{"compound": "SiOCH model surface of methylated a-SiO₂ (2.8 Si-CH₃/nm², 1.4 OH/nm²)", "system": "(ethylcyclopentadienyl)(pyrrolyl)ruthenium adsorbed, 1.45 nm² supercell", "method": "transition-state theory on optB88-vdW//r²SCAN+rVV10", "remark": "not checked against measurements; one patch of a glass that a learned potential made; the slab may have a lower form", "Arrhenius activation energy of molecular desorption at 250 °C [eV]": 1.18, "log10 of the molecular desorption rate constant in s⁻¹ at 150 °C": 4.3, "log10 of the molecular desorption rate constant in s⁻¹ at 250 °C": 7.0, "log10 of the molecular desorption rate constant in s⁻¹ at 350 °C": 8.9, "log10 of the molecular desorption rate constant in s⁻¹ at 450 °C": 10.1}
{"compound": "gas-phase dissociation SiPhF2 → SiF2 + Ph", "method": "r²SCAN-D4//ωB97X-D3(BJ)", "remark": "not checked against measurements", "bond strength (BDE, 0 K) [eV]": 2.32}
{"compound": "low-density amorphous InGaZnO₄ (4.75 g/cm³)", "system": "O vacancy (charge +1; the missing O was bonded to 2 Ga and 1 Zn; nearest metals Ga at 1.7 Å, Ga at 1.9 Å, Zn at 2.3 Å, Ga at 3.6 Å and In at 3.8 Å)", "method": "HSE06 on r²SCAN geometries", "remark": "not checked against measurements; a learned potential made the glass; this form is never the stable one in HSE06", "rms width of the whole ESR spectrum from In, Ga and H hyperfine coupling [mT]": 53.1, "rms width of the whole ESR spectrum from In, Ga and H hyperfine coupling with the dominant nucleus omitted [mT]": 32.0, "normalized participation ratio of the spin density (~170-atom cell)": 0.050}
{"compound": "Si2ON2", "space_group": "Cmc21", "system": "Ru on Si's site", "method": "r²SCAN", "remark": "the spin is unsure", "Ru site-projected magnetic moment inside the PAW augmentation sphere, defect charge -1 [μB]": 0.75, "Ru site-projected magnetic moment inside the PAW augmentation sphere, defect charge -3 [μB]": 0.75, "Ru site-projected magnetic moment inside the PAW augmentation sphere, defect charge -4 [μB]": 1.44}